Simulation summary

compound & theory & remark & bond dissociation enthalpy at 298 K [kJ/mol] & Gibbs energy of reaction at 298 K and 1 bar [kJ/mol] & Gibbs energy of reaction at 500 K and 1 bar [kJ/mol] & Gibbs energy of reaction at 700 K and 1 bar [kJ/mol] \\
\hline
gas-phase reaction NbCl4(OEt) → NbCl4 + OEt & ωB97M-V//PBE0-D3(BJ) & not checked against measurements; unsure, as CCSD(T) disagrees & 305.3 & 249 & 210 & 171 \\